InGaZnO₄ [P2/m], In vacancy, Ga and Zn ordered in rows, charge -1, spin 1, on the In site with 6 O at a mean 2.19 Å, about C2h symmetry, nucleus: Zn with 5 O at 1.96 to 2.21 Å, 2.02 Å from the atom with the most spin, mean of 2 alike; HSE06 (remark: this charge is never the stable one; the isotropic part lacks core polarization); ⁶⁷Zn Fermi contact parameter a -8.65 MHz; ⁶⁷Zn dipolar hyperfine coupling T (A∥ = a_iso + 2T) 0.96 MHz
wurtzite ZnO [P63mc], interstitial N, charge +2, spin 1/2, about Cs symmetry, nucleus: Zn with 3 O at 1.89 to 1.96 Å and 1 N at 1.97 Å, 1.97 Å from the atom with the most spin; DD-PBE0 on HSE06 geometries (remark: this charge is never the stable one; the isotropic part lacks core polarization); ⁶⁷Zn Fermi contact parameter a -13.3 MHz; ⁶⁷Zn dipolar hyperfine coupling T (A∥ = a_iso + 2T) 0.71 MHz